First-principles data

amorphous In-Zn oxide (In:Zn = 1:2), O atom (bonded to 2 In and 2 Zn; 3.24 Å from the defect) at interstitial H (charge -1; as a hydroxyl; nearest metals Zn at 2.4 Å, In at 2.4 Å, In at 2.8 Å, Zn at 3.0 Å and In at 3.0 Å) by HSE06 on r2SCAN geometries (remark: such values missed their lab check; a learned potential made the glass; it may ionize in a larger cell; metals trap two of the electrons, and in HSE06 such forms are almost never as stable as charge +1) → quadrupole coupling C_Q of ¹⁷O 2.19 MHz
Zr3Al2 [P42/mnm], r2SCAN structure by r2SCAN + Boltzmann transport with a constant mean free path (remark: not checked against measurements) → transverse orbital magnetoresistance Δρ/ρ (averaged over three axes, with field times mean free path at 100 T nm) 3.9 %, transverse orbital magnetoresistance Δρ/ρ (averaged over three axes, with field times mean free path at 1000 T nm) 68 %, longitudinal orbital magnetoresistance Δρ/ρ (averaged over three axes, with field times mean free path at 100 T nm) 1.9 %, longitudinal orbital magnetoresistance Δρ/ρ (averaged over three axes, with field times mean free path at 1000 T nm) 23 %
amorphous multicomponent oxide with In, Ga and Zn cations in a mole ratio of 1:3:2, Ga atom (bonded to 4 O at 1.80 to 1.89 Å) (the 4th highest in coupling of 4 such), quenched structure 4, no defects by r2SCAN with semicore states (remark: such values missed their lab check; a learned potential made the glass) → quadrupole coupling C_Q of ⁷¹Ga -22.1 MHz
*AlCl2I → *AlCl2 + *I on the Al/Ir-terminated IrAl(110) facet by harmonic transition-state theory on optB88-vdW//rev-vdW-DF2 (remark: the same calculation in rev-vdW-DF2 missed its lab check on barriers) → log10 of the forward rate constant in s⁻¹ (200 °C) 12.1, log10 of the forward rate constant in s⁻¹ (300 °C) 12.2, log10 of the forward rate constant in s⁻¹ (400 °C) 12.2, log10 of the backward rate constant in s⁻¹ (300 °C, per site at unit coverages) 9.9, log10 of the reaction probability per collision from the gas (300 °C) 0.0
wurtzite Al0.75Sc0.25N with B on 4.17% of the cation sites, stress-free, one quasi-random Al34Sc12B2N48 cell, lowest unconstrained path found for polarization reversal in 48 formula units by DFT (PBEsol) (remark: not checked against measurements) → switching barrier 62.5 meV per formula unit
amorphous multicomponent oxide with In, Ga and Zn cations in a mole ratio of 2:1:1, O atom (bonded to 3 In and 1 Zn; 2.79 Å from the defect) at interstitial H (charge -1; as a hydroxyl; nearest metals In at 2.4 Å, In at 2.6 Å, Zn at 2.6 Å, In at 2.6 Å and In at 3.3 Å) by DFT (r2SCAN) (remark: such values missed their lab check; a learned potential made the glass; it may ionize in a larger cell; metals trap two of the electrons, and in HSE06 such forms are almost never as stable as charge +1) → quadrupole coupling C_Q of ¹⁷O 3.96 MHz, field-gradient asymmetry η 0.44
the gas-phase dissociative electron attachment e⁻ + HfCl2Br → HfCl2⁻ + Br by PBE0-D3(BJ)//ωB97X-D3(BJ) (remark: not checked against measurements) → thermochemical threshold energy at 0 K 3.29 eV
amorphous SiO2 with 4.1 OH/nm², reaction [C4H7O2]* + Ru(EtCp)2 → EtCp* + [C4H7O2]Ru(EtCp) (Ru(EtCp)2 = bis(ethylcyclopentadienyl)ruthenium) at a full inhibitor layer of butanoic acid (bound by nPrCOOH + OH* → C4H7O2* + H2O; 3.4 per nm²), in-plane cell area 1.45 nm², pressure of the gas 10 Pa by transition-state theory on optB88-vdW//r2SCAN+rVV10 (remark: not checked against measurements; a higher saddle may lie on the way; from a constrained structure, not a true saddle; one patch of a glass that a learned potential made; the by-product is still bonded; the separated products may be too high; the slab has a lower form; with estimated vibrations) → log10 of the net rate per site in s⁻¹, ignoring competing reactions (150 °C) -37.1, log10 of the net rate per site in s⁻¹, ignoring competing reactions (250 °C) -30.7, log10 of the net rate per site in s⁻¹, ignoring competing reactions (350 °C) -26.3
O adlayer on the Al-terminated Al3Ta(110) surface, simulation cell of 1.4 nm² in the surface plane by optB88-vdW//rev-vdW-DF2 (remark: not checked against measurements; the surface itself rearranges; lies above a mixture of thinner and denser layers in rev-vdW-DF2) → mean formation energy per adsorbate (12.9 per nm², against O2(g)) -4.23 eV
bare Mo(110), C atom (in CH3O; bonded to 3 H and O) of reacted Si(nPr)(OMe)3 (split into C5H13O2Si (on Mo) and CH3O (on Mo)), coverage 0.65 per nm² by RPBE ΔSCF on r2SCAN+rVV10 geometries (remark: its lab check passed, but had no case like this; other products may be lower) → core-level C 1s binding energy (from the Fermi level, calibrated to one measured line) 286.10 eV
Co/Si-terminated CoSi2(110) with an adlayer of F atoms, simulation cell of 1.21 nm² in the surface plane by optB88-vdW//rev-vdW-DF2 (remark: not checked against measurements; the surface itself rearranges; lies above a mixture of thinner and denser layers in rev-vdW-DF2; may be far too high, as forms that rebuild the surface were set aside) → mean formation energy per adsorbate (14.0 per nm², against F2(g)) -3.70 eV
a single Cu adatom at a B step (with a triangular microfacet) of Au(111) by transition-state theory on r2SCAN+rVV10 (remark: this method missed its lab check on barriers) → rate per path of descending the step by a hop (25 °C) 160000 s⁻¹, rate per path of descending the step by a hop (100 °C) 4.5e+06 s⁻¹, rate per path of descending the step by a hop (250 °C) 2.1e+08 s⁻¹, rate per path of descending the step by a hop (400 °C) 1.7e+09 s⁻¹
pristine α-Al2O3(0001), C atom (bonded to 2 H, O and C; one of 4 alike) of intact adsorbed Si(OEt)4, θ = 0.73 nm⁻² by HSE06 ΔSCF on r2SCAN+rVV10 geometries (remark: not checked against measurements) → core-level C 1s binding-energy shift (relative to C bonded to 2 H, O and C in gaseous Si(OEt)4) 0.13 eV
second transition state in the aqueous cleavage of the Si-C bond of Si(OH)3-CH2CH2SiH3 (a cluster model of SiC or SiCO) by OH⁻, 3 further explicit waters, etchant at 1 mol/L, associative path; at this point: Si-C breaks and H transfer by ωB97M-V/SMD//B3LYP-D4 → Si-C Wiberg bond order (bond to the leaving group) 0.18, intrinsic atomic orbital charge on the central Si 1.88 e, intrinsic atomic orbital charge on the leaving C -0.82 e
gas-phase reaction SiH3(NSi2H6) + H2O → SiH2(NSi2H6)(OH) + H2, NSi2H6: disilylamido by transition-state theory on PBE0-D3(BJ) (remark: not checked against measurements; the barrier from the reactants' complex may be much higher) → log10 of the rate per molecule in s⁻¹ under 100 Pa of the co-reactant (200 °C) -11.1, log10 of the rate per molecule in s⁻¹ under 100 Pa of the co-reactant (300 °C) -8.7, log10 of the rate per molecule in s⁻¹ under 100 Pa of the co-reactant (400 °C) -7.1
phosphosilicate glass (PSG) with P:Si = 1:8 (Si32P4O74 model), reaction Si-O + HF → Si-F + H-O of one molecule with one Si-O bond, one bond chosen as representative, 1.62 Å long, coordination 4 O at the attacked Si and 2 Si at the leaving O, angle at that O 148° by transition-state theory on r2SCAN+rVV10 (remark: not checked against measurements; the glass is a bond-switching model; no tunnelling or back reaction) → log10 of the prefactor in s⁻¹ (including the zero-point term, 25 °C) 13.4, log10 of the rate constant in s⁻¹ (once the molecule is beside the bond, 400 °C) 2.3, log10 of the rate per bond in s⁻¹ (in equilibrium with the gas at 1 bar, 400 °C) -2.7, log10 of the prefactor in s⁻¹ (including the zero-point term, 400 °C) 12.8, log10 of the rate constant in s⁻¹ (once the molecule is beside the bond, 900 °C) 6.6, log10 of the rate per bond in s⁻¹ (in equilibrium with the gas at 1 bar, 900 °C) 0.8